DFT results

Ba3Hf2ZrO9 (space group P-3m1) was studied in r2SCAN (remark: doubtful), where its hole mass (harmonic mean over directions) equals 1.281 m_e.
Within PET-OMAD-S (machine-learned potential), cubic perovskite CsMgCl₃ is found to have a formation energy of -2.0 eV per atom.
rhombohedral Ni₃B (space group R3̄c) was studied in HSE06, where its elastic constant C33 equals 264.2 GPa, its elastic constant C44 equals 63.37 GPa, its Poisson's ratio (Hill average) equals 0.382, its longitudinal speed of sound in a polycrystal equals 5.888 km/s, its transverse speed of sound in a polycrystal equals 2.576 km/s and its elastic Debye temperature equals 405.3 K.
Within HSE06, Hf2CN (space group P4/nmm) is found to have a volume of 12 Å³ per atom.